Simulation summary

- normal Si-O bond near the interface of a-SiO2 on a-InGaZnO4, 0.4 Å into the amorphous InGaZnO4 from interface 1, total charge 0, reaction: among the atoms of Si-O + a free H atom, a step that breaks In-O, In-O and Zn-O and forms In-O, Zn-O, Zn-O and O-H: r²SCAN (remark: one path at one site in one model; not checked against measurements) energy of the initial state relative to the neutral site alone and a free H atom 0.31 eV